Simulation summary

amorphous indium gallium zinc oxide with an atomic ratio of In:Ga:Zn = 1:3:6, In atom (bonded to 6 O; 3.78 Å from the defect) at an O vacancy holding one H (charge -1; as H on metal; the missing O was bonded to 1 In, 1 Ga and 2 Zn; nearest metals Ga at 1.9 Å, Zn at 2.0 Å, Zn at 2.3 Å, In at 2.9 Å and Zn at 3.5 Å) by HSE06 on r2SCAN geometries (remark: such values missed their lab check, which had only other elements; a learned potential made the glass; it may ionize in a larger cell; metals trap two of the electrons, and in HSE06 such forms are almost never as stable as charge +1; the sign means little, as η is near 1) => ¹¹⁵In quadrupole coupling C_Q (eQV_zz/h) 205 MHz
amorphous In-Ga-Zn oxide (In:Ga:Zn = 4:1:1), In atom (neighbours O at 2.13, 2.15, 2.17 and 2.24 Å; H at 1.77 Å; nearest metal In at 3.08 Å; 1.77 Å from the defect) at interstitial H (charge -1; as H on metal; nearest metals In at 1.8 Å, In at 2.5 Å, In at 2.9 Å, Zn at 3.3 Å and Zn at 3.5 Å) by r²SCAN (remark: such values missed their lab check, which had only other elements; a learned potential made the glass; usually not the lowest form at this charge; includes a lasting rearrangement of the glass) => ¹¹⁵In quadrupole coupling C_Q (eQV_zz/h) -298 MHz, electric field gradient asymmetry parameter 0.89
amorphous InGaZnO4 (cooled at 270 K/ps), In atom (bonded to 5 O; 3.93 Å from the defect) at an O vacancy (charge +2; the missing O was bonded to 2 In and 1 Zn; nearest metals Zn at 2.0 Å, In at 2.5 Å, In at 2.6 Å, Zn at 2.8 Å and Zn at 3.0 Å) by HSE06 on r2SCAN geometries (remark: such values missed their lab check, which had only other elements; a learned potential made the glass; includes a lasting rearrangement of the glass) => ¹¹⁵In quadrupole coupling C_Q (eQV_zz/h) -218 MHz
amorphous In-Ga-Zn oxide (In:Ga:Zn = 3:1:2), In atom (bonded to 6 O; to 5 O without the defect; 3.78 Å from the defect) at an O vacancy (charge 0; the missing O was bonded to 1 In, 1 Ga and 2 Zn; nearest metals Ga at 1.7 Å, Zn at 1.8 Å, Zn at 1.9 Å, In at 2.6 Å and Ga at 3.3 Å) by HSE06 on r2SCAN geometries (remark: such values missed their lab check, which had only other elements; a learned potential made the glass) => ¹¹⁵In quadrupole coupling C_Q (eQV_zz/h) 276 MHz
amorphous In-Ga-Zn oxide (In:Ga:Zn = 2:1:2), In atom (bonded to 6 O at 2.08 to 2.37 Å), defect-free, quenched sample 3 by LAK on r2SCAN geometries (remark: such values missed their lab check, which had only other elements; a learned potential made the glass; the sign means little, as η is near 1) => ¹¹⁵In quadrupole coupling C_Q (eQV_zz/h) 287 MHz
amorphous indium gallium zinc oxide with an atomic ratio of In:Ga:Zn = 4:2:3, In atom (bonded to 5 O; 3.92 Å from the defect) at an O vacancy (charge 0; the missing O was bonded to 2 In and 2 Zn; nearest metals In at 2.1 Å, Zn at 2.1 Å, Zn at 2.6 Å, In at 3.2 Å and In at 3.5 Å) by r²SCAN (remark: such values missed their lab check, which had only other elements; a learned potential made the glass; it may ionize in a larger cell; includes a lasting rearrangement of the glass) => ¹¹⁵In quadrupole coupling C_Q (eQV_zz/h) 193 MHz, electric field gradient asymmetry parameter 0.74
amorphous In-Zn oxide (In:Zn = 1:1), In atom (bonded to 6 O; 3.81 Å from the defect) at interstitial H (charge -1; as a hydroxyl; nearest metals Zn at 2.4 Å, Zn at 2.5 Å, In at 2.5 Å, In at 2.6 Å and In at 2.7 Å) by HSE06 on r2SCAN geometries (remark: such values missed their lab check, which had only other elements; a learned potential made the glass; it may ionize in a larger cell; metals trap two of the electrons, and in HSE06 such forms are almost never as stable as charge +1; includes a lasting rearrangement of the glass) => ¹¹⁵In quadrupole coupling C_Q (eQV_zz/h) 239 MHz
amorphous indium gallium zinc oxide with an atomic ratio of In:Ga:Zn = 3:1:1, In atom (bonded to 6 O at 2.10 to 2.51 Å), defect-free, melt-quenched sample 2 by LAK on r2SCAN geometries (remark: such values missed their lab check, which had only other elements; a learned potential made the glass) => ¹¹⁵In quadrupole coupling C_Q (eQV_zz/h) -232 MHz
amorphous In$_2$O$_3$ (a-In$_2$O$_3$), In atom (bonded to 5 O at 2.08 to 2.18 Å), defect-free, melt-quenched sample 2 by LAK on r2SCAN geometries (remark: such values missed their lab check, which had only other elements; a learned potential made the glass) => ¹¹⁵In quadrupole coupling C_Q (eQV_zz/h) 263 MHz
amorphous indium gallium zinc oxide with an atomic ratio of In:Ga:Zn = 10:1:1, In atom (bonded to 6 O at 2.13 to 2.30 Å), defect-free, melt-quenched sample 3 by LAK on r2SCAN geometries (remark: such values missed their lab check, which had only other elements; a learned potential made the glass) => ¹¹⁵In quadrupole coupling C_Q (eQV_zz/h) 161 MHz
amorphous In-Ga-Zn oxide (In:Ga:Zn = 2:1:1), In atom (bonded to 6 O at 2.11 to 2.46 Å), defect-free, quenched sample 6 by HSE06 on r2SCAN geometries (remark: such values missed their lab check, which had only other elements; a learned potential made the glass) => ¹¹⁵In quadrupole coupling C_Q (eQV_zz/h) 236 MHz
amorphous indium gallium zinc oxide with an atomic ratio of In:Ga:Zn = 1:1:2, In atom (bonded to 5 O at 2.09 to 2.16 Å), defect-free, melt-quenched sample 2 by r2SCAN with semicore states (remark: such values missed their lab check, which had only other elements; a learned potential made the glass) => ¹¹⁵In quadrupole coupling C_Q (eQV_zz/h) -213 MHz
amorphous indium gallium zinc oxide with an atomic ratio of In:Ga:Zn = 5:1:6, In atom (bonded to 7 O at 2.10 to 2.59 Å), defect-free, melt-quenched sample 2 by r²SCAN (remark: such values missed their lab check, which had only other elements; a learned potential made the glass) => ¹¹⁵In quadrupole coupling C_Q (eQV_zz/h) -185 MHz, electric field gradient asymmetry parameter 0.59
amorphous indium gallium zinc oxide with an atomic ratio of In:Ga:Zn = 1:2:1, In atom (bonded to 4 O at 1.98 to 2.14 Å), defect-free, melt-quenched sample 2 by r2SCAN with semicore states (remark: such values missed their lab check, which had only other elements; a learned potential made the glass) => ¹¹⁵In quadrupole coupling C_Q (eQV_zz/h) -366 MHz
amorphous In-Ga mixed oxide with a molar In-to-Ga ratio of 3:1, In atom (bonded to 6 O; to 5 O without the defect; 3.56 Å from the defect) at an O vacancy (charge +2; the missing O was bonded to 1 In and 2 Ga; nearest metals Ga at 2.0 Å, Ga at 2.1 Å, In at 2.2 Å, Ga at 3.2 Å and In at 3.2 Å) by LAK on r2SCAN geometries (remark: such values missed their lab check, which had only other elements; a learned potential made the glass) => ¹¹⁵In quadrupole coupling C_Q (eQV_zz/h) 305 MHz